Simulation summary

Q: What does HSE06 hybrid DFT give for Mo₄O₁₁ (Pnma)?
A: The total magnetic moment per atom is 0.02 μ_B/atom.

Q: What does an optimally tuned hybrid (PBE-based) give for spinel MgRh2O4 (Fd-3m)?
A: The tuned SR EXX fraction is 17.3 % and the quadratic spread of the Wannier function used to tune the functional is 0.84 Å².

Q: What does r2SCAN meta-GGA give for the (011̄3) face of Rh₆NbMg₅ (P3̄m1)?
A: The γ_surf is 1.94 J/m².

Q: What does r2SCAN meta-GGA give for LaYO₄ (Cm)?
A: The compression modulus is 141 GPa.

Q: What does r2SCAN meta-GGA give for LaCu2Sb2 (P4/nmm) (slab: large)?
A: The ΔE_O* (r2SCAN) is -1.847 eV, the OOH adsorption energy (r2SCAN) is 1.96 eV and the r2SCAN adsorption energy of O relative to that of OOH is -3.81 eV.

Task: estimate the G0W0@r2SCAN result for weberite-type Na₂Te₂O₇.
Answer: theoretical E_g^QP (G₀W₀) 3.54 eV

Task: estimate the DFT (PBEsol) result for SnNbZr (I4/mmm).
Answer: V/N 20.6 Å³ per atom

Q: What does HSE06 hybrid DFT give for ZnPt7(SO4)8 (P-1)?
A: The theoretical band gap including spin-orbit coupling is 3.73 eV, the density ρ is 5.05 g/cm3 and the signed distance to the hull of all other phases (positive above) is 27 meV per atom.